Calculated properties

| formula | symmetry | system | theory | remark | result |
|---|---|---|---|---|---|
| CoRu2B2 | P4/mbm | (201) surface | RPBE | - | DFT (RPBE) adsorption energy for H* -0.42 eV; DFT (RPBE) adsorption energy for S* -1.58 eV; ΔE_H* − ΔE_S* (RPBE) 1.17 eV |
| Cu2HgSiS4 | Pmn21 | - | DD-RSH-CAM with spin-orbit coupling | - | calculated bandgap difference (lowest direct − fundamental, DD-RSH-CAM) 0.02 eV |
| Zr<sub>5</sub>Co<sub>4</sub>Ni | No. 123 | - | DFT-r2SCAN | - | elongation of the equilibrium crystal habit 1; equilibrium morphology flatness 1.03; Wulff-averaged surface energy 1.91 J/m²; formation energy at a particle size of 5 nm -0.059 eV atom⁻¹; equilibrium crystal shape (ECS) sphericity Ψ 0.93 |
| La<sub>3</sub>Si<sub>4</sub> | No. 71 | - | DFT-r2SCAN | the magnetic order is undecided | maximum local moment m<sub>max</sub> 0.10 μ_B; magnetisation μ<sub>0M</sub> 0.04 T; modulus of the electron spin polarization P(E<sub>F</sub>) 23 % |
| 1T-CrSe<sub>2</sub> | - | - | optB88-vdW | - | mass density 5.68 g/cc; energy above the lowest-energy combination of other phases -9 meV/atom; electronic density of states at the Fermi level N(E<sub>F</sub>) 0.59 per eV per atom |
| dehydroxylated pyrophyllite (Al<sub>2</sub>Si<sub>4</sub>O<sub>11</sub>) | No. 2 | - | r²SCAN+D4 | - | bulk modulus B 56 GPa |
| Sr<sub>2</sub>SnSe<sub>4</sub> | No. 40 | - | r²SCAN+rVV10 | - | atomic volume 30.1 Å3/atom |
| Zn2GaO2N | Cmc21 | - | DFT-r2SCAN | - | atomic volume 11.8 Å3/atom |
| LaGaTe2 | R-3m | neutral Ga vacancy | DFT-r2SCAN | - | ΔM<sub>tot</sub> per vacancy 0.00 μ_B |
| W<sub>7</sub>Mo | No. 229 | isolated Cu solute atom | DFT-r2SCAN | - | Cu solution energy E<sub>sol</sub> 1.46 eV; ΔH<sub>sol</sub>(Cu) at saturation 1.46 eV; volume change per Cu solute atom -3.1 Å^3; ΔH<sub>sol</sub>(saturation) − ΔH<sub>sol</sub>(elemental reference) 0.00 eV |
| Hf6ON2 | P-31m | - | DFT-r2SCAN | - | elongation of the equilibrium crystal habit 1.09; equilibrium morphology flatness 1; dominant facet family's share of the equilibrium crystal shape (ECS) area 50 %; Wulff-averaged surface energy 1.94 J/m²; formation energy at a particle size of 5 nm -1.279 eV atom⁻¹; equilibrium crystal shape (ECS) sphericity Ψ 0.94 |
| TaFe<sub>2</sub>B<sub>2</sub> (120) surface | No. 26 | - | DFT-r2SCAN | - | work function Φ 4.80 eV |